First-principles data

compound  case  functional  remark  average length of the bonds to barium [angstrom]  shortest bond distance involving barium [angstrom]  ECN of Ba  maximum Ba displacement from the ideal position [angstrom]  average length of the bonds to zirconium [angstrom]  shortest bond distance involving zirconium [angstrom]
perovskite BaZrO3 with 1 Sc for Zr and 1 Ta for Zr in 8 formula units  lowest arrangement found, stress-free, space group P4/mmm  r²SCAN+rVV10  not checked against measurements; its symmetry isn't settled  2.951  2.908  12.0  0.05  2.093  2.073